Task: estimate the rev-vdW-DF2//r²SCAN+rVV10 result for the reaction N-AlMe(OiPr)* + H → N-Al(OiPr)* + CH4 (ligand's removal by a hydrogen atom; following N-H* + AlMe2(OiPr) → N-AlMe(OiPr)* + CH4; the grafted Al is bonded to one N and one NH2 of the surface) on AlN(10-10), outermost Al atoms each bonded to one NH₂, outermost N atoms each bonded to one H (0.93 nm² cell) (remark: not checked against measurements).
Answer: E_a (relative to the adsorbed state) 0.82 eV, transition-state energy relative to the separated reactants 0.50 eV and reverse activation barrier measured from the adsorbed final state 2.06 eV

Q: What does DFT-r2SCAN give for a Bᵢ center in ruthenium [P6₃/mmc]?
A: The relaxation volume V_rel calculated with a supercell of 216 lattice sites is 9.0 Å³, the minimum interatomic distance between the defect atom and Ru is 2.02 Å and the Bader charge of the B defect atom is -0.12 e.